First-principles data

compound & case & theory & remark & principal ²⁷Al hyperfine value (smallest in size) [MHz] & principal ²⁷Al hyperfine value (middle in size) [MHz] & principal ²⁷Al hyperfine value (largest in size) [MHz] \\
\hline
corundum (Al$_2$O$_3$) & substitutional Y impurity at the Al site (YAl), charge +1, spin 1/2, about C1 symmetry, nucleus: Al with 6 O at 1.84 to 1.98 Å, 1.88 Å from the atom with the most spin & HSE06 & the isotropic part lacks core polarization & -15.8 & -18.2 & -18.8 \\